At the r2SCAN ΔSCF on r2SCAN+rVV10 geometries level, a C atom (bonded to 3 H and Al; C-Al 1.96 Å; one of 2 alike) of intact adsorbed AlMe3 on amorphous SiO2 surface with OH at an areal density of 4.1 nm⁻² (adsorbed at an areal density of 0.69/nm²) (remark: not checked against measurements; one small patch, and a learned potential made the glass; the surface is metastable, as it has a lower form; at best metastable, as a reacted form is lower) shows a C 1s core-level shift (CLS) referenced to C coordinated by 3 H and Al in the free AlMe3 molecule of -1.37 eV, a C 1s core-level shift in the initial-state approximation, referenced to C bonded to 3 H and Al in gaseous Al(CH3)3 of -0.87 eV and a final-state (screening) part of the C 1s shift (relative to C bonded to 3 H and Al in gaseous AlMe3) of -0.50 eV.